First-principles data

Q: What does HISS give for interstitial C near the a-HfO2/a-InGaZn4O7 interface (4.3 Å into the amorphous HfO2 from interface 1, bonded to 3 O at charge +4, bonded to 1 Hf + 2 O at charge +2) (remark: one site in one model; a metastable level in HSE06; includes a wider rearrangement of the stack; not converged with the cell's size; the same calculation in HSE06 missed its lab check)?
A: The (+3/+2) charge transition level above the VBM of amorphous InGaZn4O7 is 2.88 eV.